First-principles data

We ran SG4 on tetragonal NiCo$_{2}$Ge$_{2}$ in P4/mbm and found that its density of states within about 0.2 eV of the Fermi level is 0.708 states/eV per atom.

When rhombohedral ZnIrBr$_{6}$ in R$\bar{3}$ is calculated with BEEF-vdW, the density of states within about 0.2 eV of the Fermi level is 0.688 states/eV per atom.

When orthorhombic Ru$_{2}$IrCo$_{3}$Ni$_{2}$ in Pmmm (+1.5% biaxial strain in the (001) plane, other dimensions held) is calculated with OFR2, the density of states within about 0.2 eV of the Fermi level is 1.108 states/eV per atom, the spin polarisation near the Fermi level is -8.39 % and the largest spin moment on one atom is 1.758 μB.

We ran DFT (PBEsol) on orthorhombic YIn$_{2}$Ga$_{2}$Sb$_{5}$ in Immm and found that its density of states within about 0.2 eV of the Fermi level is 0.639 states/eV per atom.

When Co3Ni3Ge2Si2 in Cm is calculated with DFT-LDA, the density of states within about 0.2 eV of the Fermi level is 0.765 states/eV per atom.

We ran DFT (r2SCAN) on monoclinic PtPd$_{3}$P in C2/m (-1% biaxial strain in the (001) plane) and found that its density of states within about 0.2 eV of the Fermi level is 0.400 states/eV per atom, its energy relative to the unstrained cell is 3.238 meV/atom and its mean in-plane stress, positive in tension is -3.616 GPa.

When hexagonal SrAg$_{3}$ in P6$_{3}$/mmc is calculated with hybrid DFT (HSE06) (remark: doubtful), the density of states within about 0.2 eV of the Fermi level is 0.285 states/eV per atom.

When Ba2CaTaO6 in C2/m is calculated with OFR2, the density of states within about 0.2 eV of the Fermi level is 0.963 states/eV per atom.

We ran DFT-LDA on rhombohedral FePt in R$\bar{3}$m and found that its density of states within about 0.2 eV of the Fermi level is 0.868 states/eV per atom, its mean Fermi velocity is 4.009 10⁵ m/s, its spin polarisation near the Fermi level is -54.13 % and its largest spin moment on one atom is 2.877 μB. When FePt (CuAuI type, P4/mmm) is measured, the ordered moment is 2.8 μB (for Fe, 300 K, atomically ordered).

We ran r2SCAN+SOC on tetragonal HfZrNi$_{2}$Si$_{4}$ in P4mm (at 6 GPa) and found that its density of states within about 0.2 eV of the Fermi level is 0.563 states/eV per atom.

We ran DFT (PBEsol) on tetragonal Y$_{2}$CoPdC in P4/mmm and found that its density of states within about 0.2 eV of the Fermi level is 0.478 states/eV per atom.

When cubic TiRhAuSn in F$\bar{4}$3m is calculated with hybrid DFT (HSE06), the density of states within about 0.2 eV of the Fermi level is 0.491 states/eV per atom and the mean Fermi velocity is 4.285 10⁵ m/s.

We ran DFT (r2SCAN) on rhombohedral Ga$_{4}$NAs$_{2}$P in R3m and found that its density of states within about 0.2 eV of the Fermi level is 0.053 states/eV per atom.

We ran DFT (PBEsol) on PbSnZn2Te4 in C2/m (on the lattice of CdSnZn2Te4) and found that its density of states within about 0.2 eV of the Fermi level is 0.296 states/eV per atom.

When orthorhombic IrRu$_{5}$ in Cmmm (-3% biaxial strain in the (001) plane, other dimensions held) is calculated with TM, the density of states within about 0.2 eV of the Fermi level is 0.920 states/eV per atom.

When orthorhombic ordered Ti$_{0.25}$Zr$_{0.75}$Co in Pmmm is calculated with vdW-DF3-opt2, the density of states within about 0.2 eV of the Fermi level is 1.125 states/eV per atom.

When HfRh5 in Cmmm is calculated with r2SCAN+rVV10, the density of states within about 0.2 eV of the Fermi level is 1.087 states/eV per atom.

We ran hybrid DFT (HSE06) on trigonal W$_{2}$MoCo$_{2}$Si$_{4}$ in P3m1 and found that its density of states within about 0.2 eV of the Fermi level is 0.220 states/eV per atom.

When monoclinic MnAu$_{6}$Ag$_{2}$ in C2/m (-2.4% biaxial strain in the (100) plane) is calculated with DFT (PBEsol), the density of states within about 0.2 eV of the Fermi level is 0.295 states/eV per atom, the largest spin moment on one atom is 4.039 μB and the mean in-plane stress, positive in tension is -3.795 GPa.

When cubic VPt$_{3}$ in Pm$\bar{3}$m is calculated with LDA (VWN), the density of states within about 0.2 eV of the Fermi level is 1.085 states/eV per atom, the spin polarisation near the Fermi level is 73.98 % and the largest spin moment on one atom is 1.317 μB. As measured, VPt3 (phase not stated) has an ordered moment of 1 μB (for V, 1.7 K, atomically ordered).

We ran DFT (r2SCAN) on monoclinic Ti$_{3}$Si$_{5}$Ge in C2 (-0.75% uniaxial strain along [100]) and found that its density of states within about 0.2 eV of the Fermi level is 0.388 states/eV per atom, its energy relative to the unstrained cell is 0.777 meV/atom and its uniaxial stress, positive in tension is -2.367 GPa.

When Sn4C2TeSe in P-6m2 (at 6 GPa) is calculated with HISS (remark: doubtful), the density of states within about 0.2 eV of the Fermi level is 0.256 states/eV per atom.

When Hf4Pd in Fmmm (on the lattice of Ta4Pd) is calculated with vdW-DF2, the density of states within about 0.2 eV of the Fermi level is 1.190 states/eV per atom.

We ran DFT (PBEsol) on trigonal PbLa$_{2}$Se$_{3}$ in P$\bar{3}$m1 and found that its density of states within about 0.2 eV of the Fermi level is 0.439 states/eV per atom.